ordered GaP0.875As0.125 (F-43m, cubic)
functional: r2SCAN
calculated Eg^dir: 1.729 eV

ordered Ga0.2Al0.8Sb (Imm2, orthorhombic), uniaxial [010] strain of +2%
functional: PET-MAD-S 1.6 (machine-learned potential)
average volume per atom: 29.7 Å^3/atom

ordered In0.5Ga0.25Al0.25Sb (P3m1, trigonal), (0001) plane strained biaxially by +2.4%
functional: r2SCAN
remark: without LO-TO splitting
ω_max(Γ): 306 cm-1

B1 Ga1 Sb1 Ti6 (P-6, hexagonal)
functional: LDA
ΔHf: -0.56 eV/atom

ordered Si0.5Sn0.5 (P6_3mc, hexagonal)
functional: PBEsol
K0: 62 GPa

ordered Cd1.5Zn0.5SnO3 (P4mm, tetragonal)
functional: LDA
calculated VBM–CBM gap: 0.00 eV

ordered Si0.5Ge0.5 (Imm2, orthorhombic), (001) plane strained biaxially by -1%
functional: PBEsol
average volume per atom: 22.2 Å^3/atom

ordered GaSe0.875S0.125 (P3m1, trigonal), (0001) plane strained biaxially by -2.4%
functional: HSE06@PBE
calculated Eg^dir: 2.170 eV